Computed values

Crystal; Space group; Case; Theory; Calculated minimum direct band gap [eV]
BaFCl; P4/nmm, No. 129; on the lattice of SrFCl; HSEsol; 6.184